{"compound": "BaMgAg", "space_group": "I4/mmm", "method": "PET-MAD-S 1.6 (machine-learned potential)", "bulk modulus [GPa]": 27}
{"compound": "In6N5P", "space_group": "P31m", "method": "PET-MAD-S 1.6+D3(BJ) (machine-learned potential)", "bulk modulus [GPa]": 124}
{"compound": "MoGaB4", "space_group": "Immm", "method": "GGA-PBEsol", "bulk modulus [GPa]": 236}
{"compound": "HfCuZn6", "space_group": "P4/mmm", "method": "HSE", "bulk modulus [GPa]": 97}
{"compound": "Mg2ZrO4", "space_group": "C2/m", "method": "PBEsol+U", "bulk modulus [GPa]": 132}
{"compound": "CaRhAlSi2", "space_group": "I-4m2", "method": "GGA-PBEsol", "bulk modulus [GPa]": 115}
{"compound": "Pd2AgCu3", "space_group": "P4/mmm", "method": "PET-OMAD-S (machine-learned potential)", "bulk modulus [GPa]": 155}
{"compound": "Ga5P2As2Sb", "space_group": "I-4m2", "method": "PET-OMAD-S (machine-learned potential)", "bulk modulus [GPa]": 66}
{"compound": "AgAu2Cu9", "space_group": "P-3m1", "method": "GGA-PBEsol", "bulk modulus [GPa]": 165}
{"compound": "Pb2Cd2S3Se", "space_group": "R-3m", "method": "PET-OMAD-S (machine-learned potential)", "bulk modulus [GPa]": 63}
{"compound": "SrCu2Ga3", "space_group": "P6/mmm", "method": "GGA-PBEsol", "bulk modulus [GPa]": 80}
{"compound": "MoCr2Al", "space_group": "Fm-3m", "method": "GGA-PBEsol", "bulk modulus [GPa]": 198}